DFT results

According to HSE06, a B–Al defect pair (B_{Si}–Al_{Si}) in sinoite (N2OSi2) (charge +1, spin 3/2, about C1 symmetry, nucleus: N with 1 B at 1.66 Å and 2 Si at 1.81 to 1.82 Å, 2.58 Å from the atom with the most spin) has a ¹⁴N isotropic hyperfine coupling constant of 10.8 MHz, a ¹⁴N anisotropic hyperfine constant b (A∥ = a + 2b) of 12.2 MHz, a ¹⁴N quadrupole coupling constant e²qQ/h of 3.64 MHz, an EFG asymmetry (Vxx − Vyy)/Vzz of 0.08, a net unpaired spin inside the atomic Voronoi polyhedron of 0.785 electrons and a net s-electron spin within the atom's projector augmented-wave sphere of 0.021 electrons.

According to PBEsol on HSE06 geometries, a N–N defect pair (N_{O}–N_{O}) in monoclinic GaInO4Zn (P2/m) (Ga and Zn ordered in rows, charge +2, spin 1, on the O site with 2 Ga and 2 Zn at a mean 1.99 Å and the O site with 3 In and 1 Zn at a mean 2.12 Å, about C1 symmetry, nucleus: N with 1 N at 1.29 Å, 1 Zn at 2.01 Å and 1 In at 2.22 Å, part of the defect and with the most spin) (remark: the ground state is unsure) has a ¹⁴N isotropic hyperfine coupling constant of 11.0 MHz, a ¹⁴N anisotropic hyperfine constant b (A∥ = a + 2b) of -11.7 MHz, a ¹⁴N quadrupole coupling constant e²qQ/h of 0.85 MHz and a net unpaired spin inside the atomic Voronoi polyhedron of 0.887 electrons.

At the r2SCAN on HSE06 geometries level, a Ge–Ca defect pair (Ge_{Ga}–Ca_{Ga}) in GaN (charge +1, spin 1/2, about C1 symmetry, nucleus: N with 4 Ga at 1.92 to 1.96 Å, 2.88 Å from the atom with the most spin) (remark: in a test radical the isotropic part was over 25% off the all-electron value) shows a ¹⁴N isotropic hyperfine coupling constant of 5.06 MHz and a ¹⁴N anisotropic hyperfine constant b (A∥ = a + 2b) of 3.82 MHz.

At the HSE06 level, a N–Zr defect pair (N_{i}–Zr_{Al}) in AlN (charge +1, spin 1/2, about C1 symmetry, nucleus: N with 1 N at 1.34 Å, 2 Al at 1.87 to 1.91 Å and 1 Zr at 2.16 Å, part of the defect, 1.34 Å from the atom with the most spin) shows a ¹⁴N isotropic hyperfine coupling constant of 6.21 MHz, a ¹⁴N anisotropic hyperfine constant b (A∥ = a + 2b) of 15.2 MHz, a net unpaired spin inside the atomic Voronoi polyhedron of 0.256 electrons, a net s-electron spin within the atom's projector augmented-wave sphere of 0.005 electrons and a p contribution to the site's PAW-sphere spin magnetisation of 0.180 electrons.